Calculated properties

formula & space group & theory & heat of formation [eV/atom] \\
\hline
F6 H1 Sn1 Tl1 & P1 & GGA-PBEsol & -2.14 \\
C2 Cs2 Pt1 & P-3m1 & r2SCAN meta-GGA & -0.23 \\
ScSbSe3 & P21/m & PET-OMAD-S+D3(BJ) (machine-learned potential) & -0.95 \\
Al1 Na1 Si1 & P63/mmc & PET-OMat-S+D3(BJ) (machine-learned potential) & 0.04 \\
Ag1 Co3 Nb1 Ni1 & R3m & MACE-MPA-0 (machine-learned potential) & -0.02 \\
Hf5 O3 Zr1 & P31m & r2SCAN meta-GGA & -1.87 \\
Ag1 Pd1 Sc1 & Cmcm & BEEF-vdW & -0.57 \\
Ge1 Pd3 Pt1 Si3 & P4mm & PET-MAD-S 1.6 (machine-learned potential) & -0.21 \\
In2 N4 Sc1 Y1 & C2/m & r2SCAN meta-GGA & -0.98 \\
YCu5 & F-43m & SOGGA & -0.16 \\
Co1 Cu8 & I4/mmm & r2SCAN+rVV10 & 0.06 \\
Cl2 F4 K2 Ti1 & C2/m & SevenNet-0+D3(BJ) (machine-learned potential) & -2.84 \\